| formula | case | theory | remark | result |
|---|---|---|---|---|
| isolated slab with 6 metal-atom layers built from bulk P21/c ZrO2 in the (001) orientation | 2×1 surface cell, unpassivated, 2 N substituting O plus 1 O vacancy per 54 Å² cell, dopants in the outermost cation layer | r2SCAN+rVV10 | not checked against measurements | average bond-vector change from doping in cation layer 1, counting from the doped side 0.58 Å; average bond-vector change from doping in cation layer 2, counting from the doped side 0.31 Å; average bond-vector change from doping in cation layer 3, counting from the doped side 0.14 Å; average bond-vector change from doping in cation layer 4, counting from the doped side 0.07 Å; average bond-vector change from doping in cation layer 5, counting from the doped side 0.04 Å; average bond-vector change from doping in cation layer 6, counting from the doped side 0.04 Å |
| freestanding (001)-oriented antipolar Pbca ZrO2 thin film with a thickness of 6 cation layers | clean film indexed on a 10.1 × 5.3 × 5.1 Å cell, 1 Ge_Zr per 53 Å² surface supercell, dopants at the slab centre | r2SCAN+rVV10 | not checked against measurements | dopant-induced mean bond-vector change of cation layer 1 (counted from each surface and averaged over both faces) 0.04 Å; dopant-induced mean bond-vector change of cation layer 2 (counted from each surface and averaged over both faces) 0.10 Å; dopant-induced mean bond-vector change of cation layer 3 (counted from each surface and averaged over both faces) 0.14 Å |
| freestanding (001)-oriented antipolar Pbca ZrO2 thin film with a thickness of 6 cation layers | indexed on a 10.1 × 5.3 × 5.1 Å cell, clean surfaces, 1 Al substituting for Zr and 1 interstitial H per 53 Å² cell, dopants in the subsurface cation layer | r2SCAN+rVV10 | not checked against measurements; includes a lasting rearrangement of the host | average bond-vector change from doping in cation layer 1, counting from the doped side 0.74 Å; average bond-vector change from doping in cation layer 2, counting from the doped side 0.47 Å; average bond-vector change from doping in cation layer 3, counting from the doped side 0.07 Å; average bond-vector change from doping in cation layer 4, counting from the doped side 0.02 Å; average bond-vector change from doping in cation layer 5, counting from the doped side 0.01 Å; average bond-vector change from doping in cation layer 6, counting from the doped side 0.01 Å |
| freestanding ZrO2 membrane with (101) faces and 6 cation layers, derived from the tetragonal P42/nmc polymorph | 3.6 × 3.6 × 5.2 Å indexing cell, bare, 1 Zr replaced by Ti per 45 Å² cell, dopants in the second cation layer | r2SCAN+rVV10 | not checked against measurements | average bond-vector change from doping in cation layer 1, counting from the doped side 0.22 Å; average bond-vector change from doping in cation layer 2, counting from the doped side 0.17 Å; average bond-vector change from doping in cation layer 3, counting from the doped side 0.08 Å; average bond-vector change from doping in cation layer 4, counting from the doped side 0.02 Å; average bond-vector change from doping in cation layer 5, counting from the doped side 0.01 Å; average bond-vector change from doping in cation layer 6, counting from the doped side 0.01 Å |
| isolated slab with 6 metal-atom layers built from bulk P21/c Hf0.5Zr0.5O2 in the (-111) orientation | Hf and Zr in alternate planes, 2×1 cell, bare, doped with 1 Si for Hf per 88 Å² cell, dopants in the middle layers | r2SCAN+rVV10 | not checked against measurements | dopant-induced mean bond-vector change of cation layer 1 (counted from each surface and averaged over both faces) 0.04 Å; dopant-induced mean bond-vector change of cation layer 2 (counted from each surface and averaged over both faces) 0.07 Å; dopant-induced mean bond-vector change of cation layer 3 (counted from each surface and averaged over both faces) 0.15 Å |
| freestanding HfO2 membrane with (101) faces and 6 cation layers, derived from the tetragonal P42/nmc polymorph | 2 Al on Hf sites and 1 O vacancy per 45 Å² cell, dopants in the innermost layers, clean surfaces, indices of the 3.6 × 3.6 × 5.2 Å bulk cell | r2SCAN+rVV10 | not checked against measurements; the doped film is only metastable | dopant-induced mean bond-vector change of cation layer 1 (counted from each surface and averaged over both faces) 0.10 Å; dopant-induced mean bond-vector change of cation layer 2 (counted from each surface and averaged over both faces) 0.18 Å; dopant-induced mean bond-vector change of cation layer 3 (counted from each surface and averaged over both faces) 0.44 Å |
| freestanding (0001)-oriented film of wurtzite ZnO (P63mc, 7 cation layers thick) | 2×2 supercell, 2 × (OH⁻ on the +P face, H⁺ on the −P face), 1 Mg_Zn per 36 Å² cell in the outermost +P cation layer | r2SCAN+rVV10 | not checked against measurements | average bond-vector change from doping in cation layer 1, counting from the positively polarized face 0.06 Å; average bond-vector change from doping in cation layer 2, counting from the positively polarized face 0.01 Å; average bond-vector change from doping in cation layer 3, counting from the positively polarized face 0.00 Å; average bond-vector change from doping in cation layer 4, counting from the positively polarized face 0.00 Å; average bond-vector change from doping in cation layer 5, counting from the positively polarized face 0.00 Å; average bond-vector change from doping in cation layer 6, counting from the positively polarized face 0.00 Å |
| unsupported (100) nanosheet comprising 6 cationic layers of orthorhombic Pca21-Hf0.5Zr0.5O2 | polar axis c, Hf and Zr in alternate planes, 1×2 cell, bare, doped with 1 N for O and 1 F for O per 51 Å² cell, dopants in the outermost cation layer at the face with the lower vacuum level before doping | r2SCAN+rVV10 | not checked against measurements; the doped film is only metastable | average change in bond vectors upon doping, cation layer 1 counted from the side whose vacuum level is higher before doping 0.01 Å; average change in bond vectors upon doping, cation layer 2 counted from the side whose vacuum level is higher before doping 0.01 Å; average change in bond vectors upon doping, cation layer 3 counted from the side whose vacuum level is higher before doping 0.02 Å; average change in bond vectors upon doping, cation layer 4 counted from the side whose vacuum level is higher before doping 0.04 Å; average change in bond vectors upon doping, cation layer 5 counted from the side whose vacuum level is higher before doping 0.16 Å; average change in bond vectors upon doping, cation layer 6 counted from the side whose vacuum level is higher before doping 0.25 Å |
| a free-standing (110) film of 6 cation layers cut from rutile (P42/mnm) TiO2 | 2×1 cell, bare, doped with 1 La for Ti and 1 F for O per 38 Å² cell, dopants in the second cation layer | r2SCAN+rVV10 | not checked against measurements | average bond-vector change from doping in cation layer 1, counting from the doped side 0.42 Å; average bond-vector change from doping in cation layer 2, counting from the doped side 0.50 Å; average bond-vector change from doping in cation layer 3, counting from the doped side 0.08 Å; average bond-vector change from doping in cation layer 4, counting from the doped side 0.04 Å; average bond-vector change from doping in cation layer 5, counting from the doped side 0.02 Å; average bond-vector change from doping in cation layer 6, counting from the doped side 0.01 Å |
| isolated slab with 6 metal-atom layers built from bulk P21/c ZrO2 in the (001) orientation | 2×1 cell, bare, 2 Ga on Zr sites and 1 O vacancy per 54 Å² cell, dopants in the middle layers | r2SCAN+rVV10 | not checked against measurements; the doped film is only metastable | dopant-induced mean bond-vector change of cation layer 1 (counted from each surface and averaged over both faces) 0.14 Å; dopant-induced mean bond-vector change of cation layer 2 (counted from each surface and averaged over both faces) 0.19 Å; dopant-induced mean bond-vector change of cation layer 3 (counted from each surface and averaged over both faces) 0.43 Å |
| freestanding HfO2 membrane with (101) faces and 6 cation layers, derived from the tetragonal P42/nmc polymorph | indexed on a 3.6 × 3.6 × 5.2 Å cell, with 2 H2O taken up on each face, doped with 2 Y for Hf and 1 O vacancy per 45 Å² cell, dopants in the outermost cation layer at the face with the lower vacuum level before doping | r2SCAN+rVV10 | not checked against measurements; includes the doped film's leaving its phase; sensitive to the arrangement of H | average change in bond vectors upon doping, cation layer 1 counted from the side whose vacuum level is higher before doping 0.08 Å; average change in bond vectors upon doping, cation layer 2 counted from the side whose vacuum level is higher before doping 0.19 Å; average change in bond vectors upon doping, cation layer 3 counted from the side whose vacuum level is higher before doping 0.36 Å; average change in bond vectors upon doping, cation layer 4 counted from the side whose vacuum level is higher before doping 0.47 Å; average change in bond vectors upon doping, cation layer 5 counted from the side whose vacuum level is higher before doping 0.50 Å; average change in bond vectors upon doping, cation layer 6 counted from the side whose vacuum level is higher before doping 0.51 Å |
| isolated slab with 6 metal-atom layers built from bulk P21/c ZrO2 in the (001) orientation | unpassivated slab, 2×1 in-plane supercell, 2 Lu in place of Zr and 1 missing O per 54 Å², dopants in the second cation plane | r2SCAN+rVV10 | not checked against measurements; includes a move of the O vacancy to the surface | average bond-vector change from doping in cation layer 1, counting from the doped side 0.41 Å; average bond-vector change from doping in cation layer 2, counting from the doped side 0.28 Å; average bond-vector change from doping in cation layer 3, counting from the doped side 0.05 Å; average bond-vector change from doping in cation layer 4, counting from the doped side 0.02 Å; average bond-vector change from doping in cation layer 5, counting from the doped side 0.01 Å; average bond-vector change from doping in cation layer 6, counting from the doped side 0.01 Å |
| unsupported (100) nanosheet comprising 6 cationic layers of orthorhombic Pca21-HfO2 | polar axis c, unpassivated 1×2 cell, 1 Si replacing Hf in a 51 Å² cell, dopants in the surface layer of cations | r2SCAN+rVV10 | not checked against measurements; the doped film is only metastable | average bond-vector change from doping in cation layer 1, counting from the doped side 0.27 Å; average bond-vector change from doping in cation layer 2, counting from the doped side 0.19 Å; average bond-vector change from doping in cation layer 3, counting from the doped side 0.05 Å; average bond-vector change from doping in cation layer 4, counting from the doped side 0.02 Å; average bond-vector change from doping in cation layer 5, counting from the doped side 0.02 Å; average bond-vector change from doping in cation layer 6, counting from the doped side 0.01 Å |
| unsupported 7-cation-layer slab model of the (0001) surface of α-Al2O3 (corundum, R-3c) | 1 scandium in place of aluminum per 78 Å² cell, second cation layer, clean surfaces, 2×2, Miller indices from a 4.8×4.8×13.0 Å cell | r2SCAN+rVV10 | not checked against measurements | average bond-vector change from doping in cation layer 1, counting from the doped side 0.06 Å; average bond-vector change from doping in cation layer 2, counting from the doped side 0.04 Å; average bond-vector change from doping in cation layer 3, counting from the doped side 0.02 Å; average bond-vector change from doping in cation layer 4, counting from the doped side 0.01 Å; average bond-vector change from doping in cation layer 5, counting from the doped side 0.00 Å; average bond-vector change from doping in cation layer 6, counting from the doped side 0.00 Å |
| a free-standing (101) film of 6 cation layers cut from anatase (I41/amd) TiO2 | 2×1 cell, bare, doped with 2 Y for Ti and 1 O vacancy per 39 Å² cell, dopants in the outermost cation layer | r2SCAN+rVV10 | not checked against measurements | average bond-vector change from doping in cation layer 1, counting from the doped side 0.86 Å; average bond-vector change from doping in cation layer 2, counting from the doped side 0.16 Å; average bond-vector change from doping in cation layer 3, counting from the doped side 0.06 Å; average bond-vector change from doping in cation layer 4, counting from the doped side 0.03 Å; average bond-vector change from doping in cation layer 5, counting from the doped side 0.01 Å; average bond-vector change from doping in cation layer 6, counting from the doped side 0.01 Å |
| freestanding (110)-oriented rutile TiO2 (P42/mnm) film 6 cation layers thick | Nd-doped on Ti sites in a 2×1 cell, 2 Nd and 1 O vacancy per 38 Å² cell, bare, dopants in the outermost cation layer | r2SCAN+rVV10 | not checked against measurements | average bond-vector change from doping in cation layer 1, counting from the doped side 1.30 Å; average bond-vector change from doping in cation layer 2, counting from the doped side 0.28 Å; average bond-vector change from doping in cation layer 3, counting from the doped side 0.07 Å; average bond-vector change from doping in cation layer 4, counting from the doped side 0.03 Å; average bond-vector change from doping in cation layer 5, counting from the doped side 0.01 Å; average bond-vector change from doping in cation layer 6, counting from the doped side 0.01 Å |